First-principles data

At the B2GP-PLYP-D3(BJ)//ωB97X-D3(BJ) level, the gas-phase dissociative electron attachment e⁻ + Mg(OH)(OtBu) → Mg(OtBu)⁻ + OH (remark: not checked against measurements) shows a thermodynamic threshold energy at 0 K of 3.44 eV.
According to HISS, Sn_In defect near the interface between amorphous HfO₂ and the amorphous In₂O₃ beneath it (3.0 Å into the a-In₂O₃ from interface 1) (remark: one site in one model; a metastable level in HSE06; the glass itself may hold the carrier; includes a wider rearrangement of the stack; the same calculation in HSE06 missed its lab check) has a Fermi level above the amorphous In₂O₃ VBM at which charge states +3 and +2 have equal formation energy of 2.56 eV and a Fermi level above the amorphous In₂O₃ VBM at which charge states +2 and +1 have equal formation energy of 0.65 eV.